r2SCAN+U run on MnZr(BO3)2 [R-3] finished: formation energy = -2.92 eV per atom
r2SCAN's bands fitted to HSE06's (with spin-orbit coupling) run on HgAl2GeSb4 [I-42m], temperature: 600, bands: hse06, carriers: electrons, doping: 19 finished: band gap of the bands used, in HSE06 with spin-orbit coupling = 0.49 eV
DFT (r2SCAN) run on Mo2Tc [P-3m1] finished: density = 10.55 g/cm³, energy above competing phases = 61 meV/atom, cohesive energy = 5.77 eV/atom, states at Fermi level = 0.94 per eV per atom
DFT (r2SCAN) run on Mg2AlF7 [C2/m], temperature: 300, grain: 20 finished: lattice thermal conductivity along c at 300 K by the Boltzmann equation in r2SCAN = 7.11 W/(m K)
DFT (r2SCAN) run on Ba3BiN4 [Immm] finished: formation energy = -0.66 eV per atom
DFT (r2SCAN) run on KSbO(OH)4 [P4/m] finished: density = 3.29 g/cm³, energy above competing phases = 71 meV/atom, cohesive energy = 3.76 eV/atom
DFT (r2SCAN) run on GeAsTe3 [P2_1/m] finished: phonon-limited resistivity at 300 K = 140.3 μΩ cm
DFT (r2SCAN) run on KBa2GaO4 [Pnma] finished: magnetic moment = 0.00 μB per atom